First-principles data

W/o-Hf0.5Zr0.5O2/W stack in short circuit ((001)-oriented Pca2_1 film, (110)-oriented metal), 8 cation planes thick, ordered alloy, bcc W strained to fit the film, abrupt single-domain model, polarization counted from cubic fluorite, with Sr in place of all the outermost cations and 1 O removed for each outermost cation at its top interface, polarized toward the top interface, at the interface that the polarization points away from by r2SCAN+rVV10 (remark: not checked against measurements; the film became distorted at an interface) → areal density of contacts from the film's O to the electrode's W 18.9 per nm², shortest length of contacts from the film's O to the electrode's W 2.06 Å, mean length of contacts from the film's O to the electrode's W 2.17 Å, areal density of contacts from the film's Hf to the electrode's W 15.1 per nm², shortest length of contacts from the film's Hf to the electrode's W 2.96 Å, mean length of contacts from the film's Hf to the electrode's W 3.54 Å